Simulation summary

[r²SCAN+U] ZnGaCrO4 in Imma: mean on site force constant (Zn) = 170 N/m, mean on site force constant (Ga) = 284 N/m, mean on site force constant (Cr) = 392 N/m, mean on site force constant (O) = 240 N/m